DFT results

Crystal & Space group & System & Theory & Remark & Result \\
\hline
monoclinic Nb10Mo & C2/m & neutral vacancy on the Nb sublattice (site 2 of 5), calculated in a cell of 33 atoms & GGA-PBEsol & - & density of electronic states g(E) within roughly 0.4 eV on either side of the Fermi level 1.232 states/eV per atom \\
L1₁-ordered PtCu & - & substitutional Li impurity at the Cu site, on 1 of 16 sublattice sites & r²SCAN & - & density of electronic states g(E) within roughly 0.4 eV on either side of the Fermi level 0.478 states/eV per atom \\
triclinic Zr4ZnCdO & P-1 & - & GGA-PBEsol & - & formation enthalpy -0.91 eV per atom \\
rhombohedral PtCu6 & R-3 & - & r²SCAN & - & density of electronic states g(E) within roughly 0.4 eV on either side of the Fermi level 0.312 states/eV per atom \\
rhombohedral TlO3Cl & R3m & - & GGA-PBEsol & - & me* 0.64 mₑ \\
orthorhombic zirconium(IV) fluoride & Ccce & - & r2SCAN+D3(BJ)-ATM & doubtful & reciprocal of the direction-averaged inverse hole effective mass 3.083 mₑ \\
(1 0 1) tetragonal Ti4RuPd surface & P4/mmm & 8.7 Å thick & GGA-PBEsol & - & surface energy 2.42 J/m^2 \\
cubic ordered Hf0.5Zr0.5V2 & F-43m & neutral Zr-on-vanadium antisite defect, calculated in a cell of 24 atoms & GGA-PBEsol & - & density of electronic states g(E) within roughly 0.4 eV on either side of the Fermi level 1.674 states/eV per atom \\
trigonal PdPtSn & P31m & neutral Pt-on-Sn antisite defect (next to 6 Pd and 3 Pt), calculated in a cell of 27 atoms & GGA-PBEsol & - & density of electronic states g(E) within roughly 0.4 eV on either side of the Fermi level 0.447 states/eV per atom \\
L12 TaCo3 & Pm-3m & substitutional Ag impurity at the Co site, on 1 of 24 sublattice sites & r²SCAN & - & density of electronic states g(E) within roughly 0.4 eV on either side of the Fermi level 0.808 states/eV per atom \\
tetragonal Sc2RhGa8 & P4/mmm & neutral vacancy on the Ga sublattice (site 1 of 3), calculated in a cell of 33 atoms & HISS & - & density of electronic states g(E) within roughly 0.4 eV on either side of the Fermi level 0.249 states/eV per atom \\
orthorhombic Cu2ZnGeTe2Se2 & Fmm2 & - & PET-MAD-S 1.6 (machine-learned potential) & - & bulk modulus 57 GPa \\
tetragonal platinous sulfide & - & substitutional Nb impurity at the Pt site, on 1 of 16 sublattice sites & MACE-MPA-0 (machine-learned potential) & - & substitution energy E_sub 0.02 eV \\
2H-ScCuO2 & P63/mmc & Gd substituting for Sc, 1 in 8 & GGA-PBEsol & - & net magnetic moment of the simulation cell (spin only) 7 Bohr magnetons; highest spin moment of any atom 6.737 Bohr magnetons \\
monoclinic Ta2Nb4C3 & Cm & - & GGA-PBEsol & - & density of electronic states g(E) within roughly 0.4 eV on either side of the Fermi level 0.462 states/eV per atom \\
(0 1 0) monoclinic Ag2HgGeSeTe3 surface & Cm & 8.9 Å thick & optB88-vdW & doubtful: it includes the strain energy of another functional's geometry & surface energy 0.44 J/m^2 \\
cubic TaNbMoCr & F-43m & substitutional Ag impurity at the Mo site, on 1 of 8 sublattice sites & SevenNet-l3i5 (machine-learned potential) & - & substitution energy E_sub 1.79 eV \\
monoclinic Y3Pd4Ga4 & C2/m & neutral Ga-on-Pd antisite defect (9-fold site), 33-atom supercell, referenced to the pure elements & r²SCAN & - & energy of formation 0.40 eV \\
monoclinic Mg2Sc2MnS6 & C2/m & - & HSE & - & highest spin moment of any atom 4.530 Bohr magnetons \\
orthorhombic MgMo2O5 & Cmcm & substitutional S impurity at the O site (next to 1 Mg and 3 Mo), on 1 of 30 sublattice sites & GGA-PBEsol & doubtful: the cells may differ in a second way, such as a distortion that only some of them made, so their differences needn't come from the stated change & substitution energy E_sub 2.78 eV \\
(10-10) hexagonal ScPt3Al2 surface & P63/mmc & 11.1 Å thick & LDA & - & density of electronic states g(E) within roughly 0.2 eV on either side of the Fermi level 0.540 states/eV per atom \\
tetragonal CaMg2Pd9 & P4/mmm & substitutional Ni impurity at the Pd site (site 3 of 4), on 1 of 18 sublattice sites & GGA-PBEsol & - & substitution energy E_sub 0.54 eV \\
(0 1 0) monoclinic Sr2Au3Ag surface & Cm & 7.1 Å thick & GGA-PBEsol & - & WF 3.54 eV \\
tetragonal LaN2 & I4/mmm & - & vdW-DF-cx & - & density of electronic states g(E) within roughly 0.4 eV on either side of the Fermi level 0.585 states/eV per atom \\